## dried amorphous SiO2 with 1.4 × 10¹⁴ free OH/cm² and strained, exposed surface Si, reaction GeCl4 → GeCl3* + Cl*, A = 1.45 nm² per cell
ωB97M-V//r²SCAN+rVV10 results
remark: not checked against measurements; one patch of a glass that a learned potential made; the slab has a lower form
reaction energy to the adsorbed products, relative to the separated reactants: -1.04 eV

## elementary step NH3* + I* → NH2* + HI* on Hf/N-terminated HfN(100)
rev-vdW-DF2 results
remark: this method missed its lab check; the program warned about an electronic state; a lower path, on which other bonds change too, may exist; freeing the products takes more than this barrier; a lower minimum lies just before the saddle; probably too high; only an estimate, as no saddle converged; a reactant or product has no intact minimum
E_act vs. separately adsorbed reactants: 2.01 eV

## ferroelectric lithium metatantalate (R3c), Mo(i)
DD-RSH-CAM results
remark: a lower state may be missing; less sure for a partly filled d or f shell; the guest may have taken a host atom's site; this method missed its lab check
charge-state transition level (0/2+) referenced to the VBM: 5.53 eV
charge-state transition level (0/2+) under the CBM: 1.09 eV

## gas-phase reaction ZrCl3(iPr-amd) → ZrCl3 + iPr-amd, iPr-amd: N,N'-diisopropylacetamidinato
r²SCAN-D4//PBE0-D3(BJ) results
remark: not checked against measurements
DH_298 (bond dissociation enthalpy): 442.1 kJ mol⁻¹

## gaseous GeH2MeCl, name: chloro(methyl)germane
r²SCAN-D4//ωB97X-D3(BJ) results
remark: not checked against measurements; the ion is at best metastable
VDE (anion): 2.12 eV

## gas-phase reaction Zn(SMe)2 → Zn(SMe) + SMe
r²SCAN-D4//PBE0-D3(BJ) results
remark: not checked against measurements
DH_298 (bond dissociation enthalpy): 309.6 kJ mol⁻¹

## wurtzite-type GaN with zinc substituted on 8.33% and titanium on 8.33% of the cation sites, single-domain (0001) epitaxial film, 0% biaxial strain, alloy modeled by one Ga40Zn4Ti4N48 SQS
PBEsol results
remark: not checked against measurements
e33 piezoelectric coefficient: 0.87 C m⁻²
e31 piezoelectric coefficient: -0.42 C m⁻²
e15 piezoelectric coefficient: -0.24 C m⁻²
effective e31 of a clamped film: -0.68 C m⁻²

## Hf0.5Zr0.5O2:Ga (Pca2₁, 6.25% cation-site substitution, 1.56% of O sites vacant for charge balance), (001) film, -1% biaxial strain, Hf15Zr15Ga2O63 SQS cell, homogeneous polarization switching via Pbcm with O crossing the cation planes
PBEsol results
remark: the same calculation in r2SCAN+rVV10 missed its lab check; real films switch at far lower fields
intrinsic coercive field for forward switching, from the steepest slope of the energy path: 15.8 MV/cm
intrinsic coercive field from the maximum slope of the switching path, backward: 14.0 MV/cm

## wurtzite Al0.67Sc0.33N with B on 12.5% of the cation sites, stress-free, one quasi-random Al26Sc16B6N48 cell
r²SCAN+rVV10 results
effective coordination number of aluminum: 4.0
average bond distance of Al to its bonded neighbors: 1.899 Å
effective coordination number of scandium: 4.1
average bond distance of Sc to its bonded neighbors: 2.096 Å
effective coordination number of boron: 2.9
average bond distance of B to its bonded neighbors: 1.501 Å

## P4mm PbTiO3(001) slab between two SrO-terminated SrRuO3(001) electrodes held at the same potential, 13 cation planes thick, ending in TiO2, cubic perovskite SrRuO3 strained to fit the film, abrupt single-domain model, polarity named as it started
r²SCAN+rVV10 results
remark: not checked against measurements; the film lost most of its polarization as it relaxed; sensitive to spin
out-of-plane electric field E_film (negative if opposed to the polarization P): -2.3 MV/cm

## GaAs (gallium(III) arsenide) (F-43m), Se substituting for As at an intrinsic stacking fault (ISF) on (111), charge state +1, relative to its bulk site on the lower-energy side of the polar fault
HSE06 on r²SCAN geometries (VASP) results
remark: not checked against measurements; uncertain by about 0.005 eV from the potential step across the fault
site energy E_site in hexagonal (ABA) stacking at a distance of 0.4 Å from the central plane of the fault in the anion-face direction: -0.021 eV
E_seg (hexagonal stacking, 2.9 Å from the fault midplane toward the cation face): -0.017 eV

## NbPS (Immm), r2SCAN structure, axes a < b < c
HSE06 results
Sharvin conductance per unit area through the (111) plane: 0.304 ×10¹⁵ S/m²

## fluorinated anatase TiO2(101), with 10.3 F per nm², reaction Ti(CH3)2* + F* + CH4(g) → Ti(CH3)3* + HF(g) at a top Ti atom (originally bonded to 4 O and 2 F), 1.16 nm² cell
r²SCAN+rVV10 results
remark: not checked against measurements; a state may be metastable
ligand uptake energy (negative = exothermic): 3.86 eV

## two-atom system of uncharged Mo and Ru in free space, minimum-energy electronic state among those found
scalar-relativistic r²SCAN results
energy of the second-lowest electron configuration found relative to the lowest at r = 1.4 Å: 0.29 eV
energy of the second-lowest electron configuration found relative to the lowest at r = 1.5 Å: 0.53 eV
energy of the second-lowest electron configuration found relative to the lowest at r = 1.6 Å: 0.66 eV
energy of the second-lowest electron configuration found relative to the lowest at r = 1.8 Å: 0.65 eV
energy of the second-lowest electron configuration found relative to the lowest at r = 2 Å: 0.56 eV

## CH3-covered Co/Si-terminated CoSi2(110), in-plane cell area 1.21 nm²
r²SCAN+rVV10//rev-vdW-DF2 results
remark: not checked against measurements; a forced packing, past saturation
ΔE_ads per adsorbate (mean, 13.2 nm^-2, negative = exothermic): -1.31 eV

## H loss from Ta(NH)Br2* to give TaNBr2* and H* on the N-terminated (10-11) facet of epsilon-TaN
r²SCAN+rVV10//rev-vdW-DF2 results
remark: the same calculation in rev-vdW-DF2 missed its lab check
energy barrier for the surface reaction from the adsorbed initial state: 1.06 eV